Computed values

According to HSE06, the N_Si–C_i complex in Si (elemental silicon) (spin-polarized, total moment 1 μB at charge state 0 and 0 μB at charge state -1) (remark: such energies were too low in their lab check) has a vertical photoionization energy for electron emission from charge state -1 of 0.33 eV, a vertical photoluminescence energy for hole capture at charge -1 of 0.81 eV and a vertical hole photoionization energy of the defect in charge state 0 of 1.14 eV.
According to HSE06, a Sn_Ti center in anatase (titanium(IV) oxide) (spin-polarized, total moment 1 μB at charge state +1 and 0 μB at charge state 0) (remark: the host also self-traps holes; such energies were too low in their lab check) has a vertical hole photoionization energy of the defect in charge state +1 of 1.95 eV.